monoclinic HfO2 [P2_1/c], H_i center, total magnetic moment 1 μB for q = 0 and 0 μB for q = -1; r²SCAN (remark: one charge is never the lowest (negative U); the host also self-traps holes; such energies were too low in their lab check); classical (Franck-Condon) emission energy for radiative hole capture at charge -1: 0.50 eV; vertical optical ionization energy, hole to the valence band, initial charge state 0: 3.90 eV
β-Ga2O3 [C2/m], vacancy of O next to a vacancy of O, on the O site with 3 Ga neighbours at a mean 1.91 Å and the O site with 3 Ga neighbours at a mean 1.87 Å, net spin 1 μB at charge +1 and 0 μB at charge 0, in a metastable form at charge 0; DD-r2SCAN (remark: one charge is never the lowest (negative U); the host also self-traps holes; such values missed their lab check); classical (Franck-Condon) emission energy for radiative hole capture at charge 0: 2.45 eV; vertical optical ionization energy, hole to the valence band, initial charge state +1: 5.32 eV
4H-SiC, F_C center, cubic-like C lattice site (k), N↑ − N↓ = 0 at charge +3 and 1 at charge +2 (moments in μB), local-minimum but not lowest-energy structure at charge +3; DD-r2SCAN (remark: one charge is never the lowest (negative U); such values missed their lab check); vertical optical emission energy, conduction band to defect, charge +3 before capture: 1.77 eV; vertical excitation energy from the defect level to the CBM, initial charge state +2: 3.03 eV; classical (Franck-Condon) emission energy for radiative hole capture at charge +2: 0.48 eV; vertical optical ionization energy, hole to the valence band, initial charge state +3: 1.73 eV
β-Si3N4, O_N center, N site, CN = 3 (Si), d_avg = 1.73 Å, M = 1 μB (q = 0), 0 μB (q = -1); HISS (remark: one charge is never the lowest (negative U); such values missed their lab check); vertical optical emission energy, conduction band to defect, charge 0 before capture: 0.82 eV; vertical excitation energy from the defect level to the CBM, initial charge state -1: 3.52 eV; classical (Franck-Condon) emission energy for radiative hole capture at charge -1: 3.11 eV; vertical optical ionization energy, hole to the valence band, initial charge state 0: 5.80 eV